DFT results

Q: What does PET-OMat-S (machine-learned potential) give for a (11-20) slab of Al4Cu3 (#166) (t_film = 5.6 Å)?
A: The E_surf is 1.15 J m-2.

Task: estimate the HSE06 result for a (0 0 1) slab of CoFeNi (#62) (t_film = 14.9 Å) (remark: doubtful: it includes the strain energy of another functional's geometry).
Answer: E_surf 1.50 J m-2

Task: estimate the PBEsol result for the (100) surface of ScNi2P2 (I4/mmm) (3.7 Å film).
Answer: E_surf 1.80 J m-2

Q: What does HSE06 give for a (1 0 0) slab of As2Ba2Mn3O2 (#139) (t_film = 3.9 Å) (remark: not the ground state; doubtful: it includes the strain energy of another functional's geometry)?
A: The E_surf is 0.54 J m-2.